Computed values

MnIrSi [P-62m]
functional: r2SCAN meta-GGA
heat of formation: -0.68 eV atom⁻¹

TiNi3-type ThPd3 [P63/mmc]
functional: r2SCAN meta-GGA
mass density: 12.36 g/cm3
energy above the convex hull of competing phases: -100 meV/atom
cohesive energy per atom: 5.51 eV atom⁻¹
D(EF): 0.22 per eV per atom

Mg3CoO4 [Pm-3m]
functional: r2SCAN+U
energy advantage of parallel spin alignment over the best alternative arrangement: -93 meV per magnetic atom

sinhalite (MgAlBO4)
functional: PBE0
computed band gap: 9.00 eV